Computed values

scalar-relativistic CCSD(T) gives an isolated neutral Cr–Ni atom pair (lowest electronic state found, relative to the separate atoms) (remark: not checked against measurements) a pair potential V(r) at r = 1.2 Å of 22.36 eV, a pair potential V(r) at r = 1.4 Å of 7.701 eV and a pair potential V(r) at r = 2 Å of -0.812 eV. scalar-relativistic MP2 predicts that an isolated neutral B–Na atom pair (lowest electronic state found, relative to the separate atoms) (remark: not checked against measurements) has a pair potential V(r) at r = 0.6 Å of 101.6 eV, a pair potential V(r) at r = 0.7 Å of 60.26 eV, a pair potential V(r) at r = 0.8 Å of 37.52 eV, a pair potential V(r) at r = 0.9 Å of 24.66 eV, a pair potential V(r) at r = 1 Å of 17.04 eV and a pair potential V(r) at r = 1.1 Å of 12.24 eV. scalar-relativistic MP2 predicts that an isolated neutral S–Re atom pair (lowest electronic state found, relative to the separate atoms) (remark: not checked against measurements) has a pair potential V(r) at r = 0.9 Å of 200.8 eV. scalar-relativistic MP2 gives an isolated pair of neutral Ir and Pt atoms (lowest electronic state found, relative to the separate atoms) (remark: not checked against measurements; lacks spin-orbit coupling, which matters here; far from CCSD(T), as second order isn't enough) a pair potential V(r) at r = 1.6 Å of 13.53 eV and a pair potential V(r) at r = 1.8 Å of 1.347 eV. scalar-relativistic CCSD(T) gives an isolated neutral K–Kr atom pair (lowest electronic state found, relative to the separate atoms) (remark: not checked against measurements) a pair potential V(r) at r = 1.5 Å of 28.06 eV, a pair potential V(r) at r = 1.6 Å of 20.69 eV, a pair potential V(r) at r = 1.8 Å of 11.09 eV, a pair potential V(r) at r = 2 Å of 5.807 eV, a pair potential V(r) at r = 2.2 Å of 2.985 eV and a pair potential V(r) at r = 2.4 Å of 1.518 eV. scalar-relativistic CCSD(T) predicts that an isolated neutral B–Ir atom pair (lowest electronic state found, relative to the separate atoms) (remark: not checked against measurements) has a pair potential V(r) at r = 0.5 Å of 597.1 eV and a pair potential V(r) at r = 0.6 Å of 333.5 eV. scalar-relativistic CCSD(T) predicts that an isolated neutral La–Hf atom pair (lowest electronic state found, relative to the separate atoms) (remark: not checked against measurements) has a pair potential V(r) at r = 0.4 Å of 8581.6 eV, a pair potential V(r) at r = 0.7 Å of 1312.8 eV, a pair potential V(r) at r = 0.8 Å of 777.8 eV, a pair potential V(r) at r = 0.9 Å of 480.0 eV and a pair potential V(r) at r = 1 Å of 304.4 eV. scalar-relativistic Hartree-Fock gives an isolated neutral Be–Zn atom pair (lowest electronic state found, relative to the separate atoms) (remark: not checked against measurements) a pair potential V(r) at r = 2.4 Å of 0.317 eV. scalar-relativistic Hartree-Fock predicts that an isolated pair of neutral H and Os atoms (lowest electronic state found, relative to the separate atoms) (remark: not checked against measurements) has a pair potential V(r) at r = 0.3 Å of 509.8 eV, a pair potential V(r) at r = 0.35 Å of 351.4 eV and a pair potential V(r) at r = 0.4 Å of 250.0 eV. scalar-relativistic MP2 predicts that an isolated neutral C–Sb atom pair (lowest electronic state found, relative to the separate atoms) (remark: not checked against measurements) has a pair potential V(r) at r = 0.2 Å of 5878.8 eV, a pair potential V(r) at r = 0.25 Å of 3665.1 eV, a pair potential V(r) at r = 0.3 Å of 2406.2 eV, a pair potential V(r) at r = 0.35 Å of 1662.9 eV, a pair potential V(r) at r = 0.4 Å of 1200.0 eV and a pair potential V(r) at r = 0.45 Å of 887.0 eV. scalar-relativistic PBE0 gives an isolated pair of neutral Se and Y atoms (lowest electronic state found, relative to the separate atoms) (remark: not checked against measurements) a pair potential V(r) at r = 1.3 Å of 49.95 eV, a pair potential V(r) at r = 1.4 Å of 33.18 eV, a pair potential V(r) at r = 1.5 Å of 21.36 eV, a pair potential V(r) at r = 1.6 Å of 12.77 eV, a pair potential V(r) at r = 1.8 Å of 2.407 eV and a pair potential V(r) at r = 2 Å of -2.466 eV. scalar-relativistic Hartree-Fock gives an isolated neutral F–I atom pair (lowest electronic state found, relative to the separate atoms) (remark: not checked against measurements) a pair potential V(r) at r = 1.8 Å of -0.798 eV.